First-principles data

[rev-vdW-DF2] reaction Ta((CH3)3CN)(N(CH3)2)(NH2)* → Ta((CH3)3CN)(NH2)* + N(CH3)2* on N-terminated ε-TaN(10-11) (remark: this method puts whole depositions too far uphill): ΔE of reaction with adsorbates at infinite separation = -0.05 eV
[transition-state theory on HSE06-D3(BJ)//r2SCAN+rVV10] amorphous SiO₂ with 4.1×10¹⁴ OH/cm², reaction CoCp(CO)2 → Co(C5H5)(CO)* + CO (CoCp(CO)2 = dicarbonyl(cyclopentadienyl)cobalt), surface cell area 1.45 nm², p = 10 Pa (remark: r2SCAN+rVV10 missed its lab check on sticking probabilities; one patch of a glass that a learned potential made; the slab has a lower form; with estimated vibrations): log10(net TOF / s⁻¹) at 150 °C, without competing reactions = -13.6, log10(net TOF / s⁻¹) at 250 °C, without competing reactions = -11.0, log10(net TOF / s⁻¹) at 350 °C, without competing reactions = -9.3, log10(net TOF / s⁻¹) at 450 °C, without competing reactions = -8.0
[transition-state theory on HSE06-D3(BJ)//r2SCAN+rVV10] a-Si₃N₄ with an areal density of 4.3 per nm² for NH₂ and 4.3 per nm² for NH, reaction N-H* + Hf(NO3)4 → N-Hf(NO3)3* + HNO3 at a full inhibitor layer of acetic acid (bound by AcOH + NH2* → C2H3O2* + NH3; 4.3 per nm²), less one molecule per cell,, surface cell area 1.16 nm², p = 10 Pa (remark: not checked against measurements; its edge-sharing tetrahedra may be unusually reactive; one patch of a glass that a learned potential made; the slab has a lower form; with estimated vibrations): Arrhenius activation energy at 250 °C, relative to the adsorbed state = 1.35 eV, log k (base 10, k in s⁻¹) for the surface reaction from the adsorbed state at 250 °C = 0.1, common logarithm of the rate coefficient for the reverse process (per second) at 250 °C = 4.2, log10 of the probability of reaction per gas-surface collision at 250 °C = -9.4
[HSE06] N_O defect in a-In-Ga-O (In/Ga = 3/1), O site, d(In–O) = 2.06, 2.07, 2.10 Å in the defect-free cell (remark: a learned potential made the glass; not checked against measurements, and a related check on crystals missed; the RPA puts such levels lower in energy; one site in one model): transition level (1+/1-) below Ec = 0.06 eV
[B2GP-PLYP-D3(BJ)//ωB97X-D3(BJ)] the gas-phase dissociative ionization e⁻ + MoO2(OH) → MoO(OH) + O⁺ + 2 e⁻ (remark: not checked against measurements): thermodynamic threshold energy at 0 K = 20.17 eV
[r2SCAN with a full core hole] amorphous In-Ga-Zn oxide (In:Ga:Zn = 3:1:2), O atom (of a hydroxyl; neighbours In at 2.20 Å (which has 6 O), In at 2.23 Å (6 O), In at 2.27 Å (5 O); H at 0.999 Å; 1.0 Å from the defect) at interstitial H (charge +1; as a hydroxyl; nearest metals In at 2.6 Å, In at 2.6 Å, In at 2.7 Å, Ga at 2.8 Å and Ga at 2.9 Å) (remark: such values missed their lab check; a learned potential made the glass): shift in the O K-edge absorption threshold with respect to the same atom without the defect = 2.41 eV, ΔE_centroid (O K-edge XAS, relative to the same atom without the defect) = 1.06 eV
[r2SCAN+rVV10] Li-Ti co-doped wurtzite GaN with 12.5% Li and 25% Ti on the cation sites, 0 GPa, Ga₃₀Ti₁₂Li₆N₄₈ quasirandom supercell, single configuration (remark: not checked against measurements): stiffened longitudinal acoustic velocity along c = 7.00 km s⁻¹
[ωB97M-V without VV10//ωB97X-D3(BJ)] gaseous Ti(OEt)4, name: tetraethoxotitanium (remark: not checked against measurements): average static electronic dipole polarizability = 23.3 Å^3